First-principles data

formula & space group & case & theory & remark & ionization energy [eV] & experiment \\
\hline
bismuth selenide iodide & Pnma & (010) slab, 4.2 Å thick layer & RPBE & - & 5.90 & BiSeI (Pnma): ionisation energy 6.3 eV (approximate, BiOI contamination on sample surface) \\
Ca1 F4 Hg1 & Cmmm & (100) slab, 10.9 Å thick layer & PBE+D3 & - & 7.62 & - \\
S4 Se2 Sn3 & - & freestanding sheet & DFT (PBE) & - & 6.51 & - \\
Ba1 S2 Te1 & P$\bar{4}$2$_1$m & (100) slab, 10.8 Å thick layer & HSE06@PBE & - & 5.63 & - \\
Al1 As4 Ga3 & P3m1 & (11$\bar{2}$0) slab, 10.0 Å thick layer & HSE06+D3(BJ) & - & 5.60 & - \\
LaLuO3 & - & (11-20) film, about 8 Å thick (on the ordered crystal's own axes), with Sc for the outermost La & SCAN & - & 5.19 & - \\
lithium aluminum disulfide & P3m1 & (11$\bar{2}$0) slab, 5.6 Å thick layer & HSE03 & - & 6.92 & - \\
Sb2SeTe2 & Pm & sheet, 1 layer & PBE+D3(BJ) & doubtful & 5.09 & - \\
Ge5C & P3m1 & (11-20) surface, 3.8 Å film & DFT (PBEsol) & - & 4.67 & - \\
Sc2Sb2Se4TeS & - & sheet & DFT-LDA & doubtful & 4.89 & - \\
CdSiBi2 & I-42d & (110) surface, 11.5 Å film & DFT (PBEsol) & - & 4.26 & - \\
B4P3N & - & sheet & hybrid DFT (HSE06) & - & 5.65 & - \\
cubic cadmium(II) selenide & F$\bar{4}$3m & (110) slab, 13.1 Å thick layer & PBE+D3(BJ) & - & 5.70 & CdSe (phase not stated): ionisation energy 6.62 eV (single crystal, (110) face, 1x1 surface) \\
Hg1 Mg2 Te4 Zn1 & R3m & (11$\bar{2}$0) slab, 6.9 Å thick layer & RPBE & - & 5.26 & - \\
lead(II) selenide & - & freestanding sheet & HSE06@PBE & - & 4.79 & - \\
β-AlGaO$_3$ & - & (100) slab, 17.7 Å thick layer & DFT-LDA & - & 7.21 & - \\
Cd1 Mg1 O2 & P4/mmm & (110) slab, 9.2 Å thick layer & PW91 & - & 4.36 & - \\
As2 Be1 Ge1 & R3m & (11$\bar{2}$0) slab, 3.8 Å thick layer & DFT (PBEsol) & - & 5.35 & - \\
Al1 As4 Ga4 P1 & I$\bar{4}$m2 & (100) slab, 8.0 Å thick layer & r2SCAN+rVV10 & - & 5.37 & - \\
silicon dioxide & Pna2$_1$ & (010) slab, 14.1 Å thick layer & DFT (r2SCAN) & - & 8.35 & SiO2 (amorphous): ionisation energy 9.4 eV \\
Ge2 S1 Te1 & Cm & (010) slab, 6.1 Å thick layer & revPBE & - & 4.87 & - \\
Ga1 In3 N4 & R3m & (11$\bar{2}$0) slab, 3.4 Å thick layer & DFT (PBEsol) & - & 5.56 & - \\
sodium plumbite & P2$_1$2$_1$2$_1$ & (010) slab, 6.8 Å thick layer & DFT (PBEsol) & - & 3.75 & - \\
Si3N4 & - & (0001) film, about 7 Å thick, with Sb for the outermost N & DFT (PBEsol) & - & 5.26 & - \\